HSE06 on r2SCAN geometries run on interstitially incorporated Ru in amorphous TiO2, mean over the most stable site of each cell (remark: not checked against measurements; a learned potential made the glass) finished: transition level (+4/+3) above E_v = 2.09 eV, triple donor level (+3/+2) above E_v = 2.72 eV
r2SCAN+rVV10 run on bare a-InGaZnO4, reaction H2 → H* + H* (dissociative adsorption), 1.16 nm² supercell (remark: not checked against measurements; one patch of a glass that a learned potential made) finished: adsorption energy E_ads of the reactant (negative = exothermic) = -0.24 eV, reaction energy (from the separated reactants to the product, at the best site found) = -1.02 eV
RPBE on r2SCAN+rVV10 geometries run on one Ag atom on free-standing graphene with a six-atom hole (one ring) whose 6 rim atoms are replaced by N (remark: the same calculation in r2SCAN+rVV10 missed its lab check) finished: adsorption energy at the most stable site, relative to the isolated atom (positive = bound) = 2.36 eV, energy of the lowest-energy site referenced to the adatom on the pristine sheet = -2.60 eV
PBE0-D3(BJ) run on gas-phase reaction Mn(EtCp)2 + H2O → Mn(EtCp)(OH) + EtCpH (remark: a ground state's spin is unsure) finished: magnitude of the imaginary vibrational frequency at the first-order saddle point = 1126 cm-1, length of the O-H bond being cleaved at the first-order saddle point = 1.300 Å, length of the Mn-C bond being cleaved at the first-order saddle point = 2.940 Å, d(C-H) of the forming bond in the transition state = 1.305 Å, d(Mn-O) of the forming bond in the transition state = 1.925 Å
r2SCAN ΔSCF on r2SCAN+rVV10 geometries run on bare (001) surface of C54-TiSi2, O atom (bonded to H and C, and to Ti of the surface) of intact adsorbed hexafluoroacetylacetone (enol), surface coverage 0.64 nm⁻² (remark: not checked against measurements; the thin slab distorts; the surface is metastable, as it has a lower form) finished: core-level O 1s binding-energy shift (relative to O bonded to H and C in gaseous Hhfac, after adding the adsorbate-free surface's work function) = -2.43 eV, initial-state part of the O 1s shift (relative to O bonded to H and C in gaseous Hhfac, after adding the adsorbate-free surface's work function) = -0.14 eV, final-state (screening) part of the O 1s shift (relative to O bonded to H and C in gaseous Hhfac, after adding the adsorbate-free surface's work function) = -2.29 eV
transition-state theory on ωB97M-V//r2SCAN+rVV10 run on amorphous Al2O3 surface bearing 7.2 OH groups per nm², 2,2,6,6-tetramethyl-3,5-heptanedione (enol) adsorbed, 2.22 nm² supercell (remark: not checked against measurements; one patch of a glass that a learned potential made; the slab has a lower form) finished: Arrhenius E_a for molecular desorption at 250 °C = 1.45 eV, log10 of the first-order rate constant for molecular desorption in s⁻¹ at 150 °C = 1.5, log10 of the first-order rate constant for molecular desorption in s⁻¹ at 250 °C = 4.8, log10 of the first-order rate constant for molecular desorption in s⁻¹ at 350 °C = 7.0, log10 of the first-order rate constant for molecular desorption in s⁻¹ at 450 °C = 8.6
r2SCAN-D4/SMD//B3LYP-D4 run on the aqueous cleavage of the Ge-O bond of Ge(OH)3-OSiH3 (a cluster model of SiGe's oxide) by water (helped by NH3), 3 further explicit waters, etchant at 1 mol/L, associative path (remark: this method missed its lab check) finished: Gibbs free energy barrier at 25 °C (largest rise from the reactants or any preceding minimum) = 29.2 kJ mol⁻¹, log10 k (Eyring, per bond, k in s⁻¹, 25 °C, 1 M etchant) = 7.7
LAK + Landauer transport run on F segregated to the Σ3 (111)[1-10] symmetric tilt GB in body-centred cubic Mo, interstitial, 2.91 solute atoms/nm² (remark: the same calculation in r2SCAN missed its lab check on pure metals' clean boundaries; may not be converged) finished: ΔRA relative to the clean boundary = 0.095 fΩ m², RA product = 0.902 fΩ m², average electron reflection coefficient = 51.2 %, area-normalised Landauer conductance, G/A = 0.5675 ×10¹⁵ S/m²
B2GP-PLYP-D3(BJ)//ωB97X-D3(BJ) run on gas-phase ion-pair formation e⁻ + InCl3(NHMe2) → InCl2(NHMe2)⁺ + Cl⁻ + e⁻ (remark: not checked against measurements) finished: 0 K thermochemical threshold energy = 7.27 eV
PBE0-D3(BJ)/SMD//B3LYP-D4 run on H3PO4 + Si(OH)4 reaction leading to H2O + Si(OH)3(OP(O)(OH)2) in an aqueous medium, 1 M undissociated species in pure water, implicit solvent only (remark: checked against only a few measurements) finished: free-energy change ΔG from reactants to products at 25 °C = 7.0 kJ mol⁻¹
CCSD(T)//ωB97X-D3(BJ) run on gas-phase dissociation C2HF3 → CHF=CF + F, parent molecule: trifluoroethylene (remark: not checked against measurements) finished: ΔE_diss(0 K) = 5.45 eV
rev-vdW-DF2//r2SCAN+rVV10 run on clean germanium (001) surface with a 2×1 reconstruction, reaction AsH3(g) → AsH2* + H* (dissociative adsorption; AsH2 goes to the Ga atom and H to the Ge atom) at the two atoms of one dimer (bare Ge and bare Ga), 2.56 nm² surface cell (remark: not checked against measurements; the adsorbed state is at another site) finished: E_ads before reaction (negative = bound) = -0.57 eV
rev-vdW-DF2//r2SCAN+rVV10 run on F/NH-terminated amorphous Si3N4 (4.3 F nm⁻², 4.3 NH nm⁻²), reaction RuO4 → RuO4* (in which the surface's N-Si bond parts), 1.16 nm² supercell (remark: r2SCAN+rVV10 missed its lab check on barriers; its edge-sharing tetrahedra may be unusually reactive; one patch of a glass that a learned potential made; the slab has a lower form) finished: reaction barrier from the adsorbed state = 1.05 eV, transition-state energy relative to the separated reactants = 0.58 eV
ωB97M-V//ωB97X-D3(BJ) run on gas-phase dissociative ionization e⁻ + Nb(NtBu)(NEt2)2 → Nb(NtBu)(NEt2) + NEt2⁺ (rearranged) + 2 e⁻ (remark: not checked against measurements; a ground state's spin is unsure) finished: 0 K thermochemical threshold energy = 9.04 eV
transition-state theory on ωB97M(2)//PBE0-D3(BJ) run on gas-phase reaction GaH2(OEt) → GaH + EtOH (remark: not checked against measurements) finished: log10 of the first-order rate coefficient at the high-pressure limit, in s⁻¹, at 200 °C = -13.2, log10 of the first-order rate coefficient at the high-pressure limit, in s⁻¹, at 300 °C = -8.6, log10 of the first-order rate coefficient at the high-pressure limit, in s⁻¹, at 400 °C = -5.3
LAK on r2SCAN geometries run on a-In–Ga–Zn–O with cation ratio In:Ga:Zn = 1:4:1, O atom (bonded to 2 Ga and 1 Zn; 2.93 Å from the defect) at an O vacancy holding one H (charge +1; as H on metal; the missing O was bonded to 3 Ga; nearest metals Ga at 1.8 Å, Ga at 2.3 Å, Ga at 2.8 Å, Ga at 3.0 Å and Ga at 3.1 Å) (remark: such values missed their lab check; a learned potential made the glass) finished: ¹⁷O C_Q = 3.64 MHz
GGA-PBEsol run on beryllium-doped wurtzite ZnO (8.33% of cation sites), film orientation (0001), -3% biaxial strain, Zn44Be4O48 simulation cell, one quasi-random structure (remark: not checked against measurements) finished: square of the thickness-mode electromechanical coupling factor k_t = 3.0 %
r2SCAN+rVV10 run on Ru (0001), bare, reaction Ru(tmm)(CO)3 → Ru(tmm)(CO)2* + CO* (Ru(tmm)(CO)3 = tricarbonyl(trimethylenemethane)ruthenium) at a full inhibitor layer of ethanol (bound by EtOH → C2H5O* + ½ H2; 5.7 per nm²), 1.57 nm² supercell (remark: the inhibitors move aside, over an unknown barrier) finished: q_Bader of the reacting C atom at the transition state = 0.46 e
r2SCAN+rVV10 run on W (110), bare, reaction MoCp2H2 → MoH(C5H5)2* + H* (MoCp2H2 = bis(cyclopentadienyl)dihydridomolybdenum) at a full inhibitor layer of butanethiol (bound by BuSH → C4H9* + S* + ½ H2; 2.7 per nm²), less one molecule per cell,, 1.48 nm² supercell (remark: the inhibitors move aside, over an unknown barrier) finished: q_Bader of the reacting W atom at the transition state = 0.14 e, q_Bader of the reacting Mo atom at the transition state = 0.93 e, q_Bader of the reacting H atom at the transition state = -0.37 e
LAK on r2SCAN geometries run on a-In–Ga–Zn–O with cation ratio In:Ga:Zn = 3:1:2, In atom (bonded to 5 O at 2.04 to 2.24 Å), no defects, quench #4 (remark: such values missed their lab check, which had only other elements; a learned potential made the glass) finished: indium-115 quadrupolar coupling C_Q = 332 MHz
LAK on r2SCAN geometries run on a-In–Ga–Zn–O with cation ratio In:Ga:Zn = 1:3:2, Ga atom (bonded to 5 O; 3.51 Å from the defect) at an O vacancy (charge +2; the missing O was bonded to 2 In and 1 Zn; nearest metals In at 2.2 Å, In at 2.5 Å, Zn at 2.7 Å, Ga at 3.4 Å and Ga at 3.5 Å) (remark: such values missed their lab check; a learned potential made the glass; includes a lasting rearrangement of the glass) finished: ⁷¹Ga QCC (C_Q) = -9.8 MHz
PBEsol on r2SCAN geometries run on TiAl3 (I4/mmm), In migration by the vacancy mechanism, on Al's site, paired with a vacancy of Al (remark: not checked against measurements; an upper bound; activation energies built on it missed their lab check) finished: E_m in the (001) plane = 0.77 eV, upper bound on the migration barrier for three-dimensional diffusion = 1.35 eV, highest transition-state energy among the impurity hops, referenced to the ground-state impurity–vacancy complex = 0.63 eV
ωB97M-V/SMD//B3LYP-D4 run on first transition state in the aqueous cleavage of the Si-N bond of Si(NHSiH3)(OSiH3)(OH)-NHSiH3 (a cluster model of silicon oxynitride) by HF2⁻, 3 further explicit waters, etchant at 1 mol/L, associative path; at this point: Si-F forms finished: WBI(Si–N_leaving) = 0.78, IAO net charge q(Si) of the central atom = 1.81 e, leaving N atom charge (IAO) = -1.18 e, Wiberg bond order (WBO) of the forming silicon–fluorine bond = 0.18
r2SCAN meta-GGA run on Cl_O in amorphous In-Ga-Zn-O (In:Ga:Zn = 1:1:4), mean over sites, E_F = E_c, versus ½Cl2 and ½O2 (remark: a learned potential made the glass; not checked against measurements; some of its traps are shallow in r2SCAN, and may ionise in a larger cell) finished: ΔE_f (charge -1) = 2.90 eV